DFT (PBEsol) gives InGaW₃O₁₂ (space group P2₁3, No. 198) a B_0 of 40 GPa.
DFT (PBEsol) predicts that Ta₂Te (space group P4/nmm, No. 129) has a B_0 of 66 GPa.
r2SCAN+rVV10 gives Cd₁₄SnSe₁₆ (space group Cmm2, No. 35) a B_0 of 44 GPa.
r2SCAN+rVV10 gives InCrNbO₇ (space group P3, No. 143) a B_0 of 57 GPa.